Calculated properties

Within transition-state theory on r²SCAN+rVV10, the etch step (*Si)(*SiH)2SiF + HF(g) → (*Si)(*SiH)SiF2 + *SiH2 (HF breaking the Si-Si chain bond) on H-terminated Si(110) (one H per surface Si atom) (lateral cell size: 1.25 nm²) (remark: this method missed its lab check on barriers) is found to have a log10 reaction rate (s⁻¹ per free site, from gas, 1 Torr, 25 °C) of -21.1, a log10 reaction rate (s⁻¹ per free site, from gas, 1 Torr, 250 °C) of -10.8, a log10 reaction rate (s⁻¹ per free site, from gas, 1 Torr, 600 °C) of -5.1, a log base 10 of the per-second reaction rate constant of the adsorbed species at 25 °C of -16.4, a log base 10 of the per-second reaction rate constant of the adsorbed species at 250 °C of -4.2 and a log base 10 of the per-second reaction rate constant of the adsorbed species at 600 °C of 2.2.
The reaction O-Mo(NMe2)3* + H2O → O-Mo(NMe2)2(OH)* + HNMe2 (co-reactant's ligand exchange; following O-H* + Mo(NMe2)4 → O-Mo(NMe2)3* + HNMe2; the grafted Mo is bonded to one O of the surface) on α-cristobalite SiO2(101) with 4.9 Q3 silanols (single Si-OH) per nm² (1.63 nm² simulation cell) was studied in transition-state theory on rev-vdW-DF2//r²SCAN+rVV10 (remark: r2SCAN+rVV10 missed its lab check on barriers; a lower path may exist; the products lie above the transition state), where its base-10 logarithm of the per-site rate (s⁻¹, per free site) of barrier crossing from the gas at 1 Torr and 100 °C equals 4.5, its base-10 logarithm of the per-site rate (s⁻¹, per free site) of barrier crossing from the gas at 1 Torr and 200 °C equals 3.8, its base-10 logarithm of the per-site rate (s⁻¹, per free site) of barrier crossing from the gas at 1 Torr and 300 °C equals 3.3, its base-10 logarithm of the per-site rate (s⁻¹, per free site) of barrier crossing from the gas at 1 Torr and 400 °C equals 3.0, its log10[k(100 °C)/s⁻¹], starting from the adsorbed state equals 8.3 and its log10[k(200 °C)/s⁻¹], starting from the adsorbed state equals 9.0.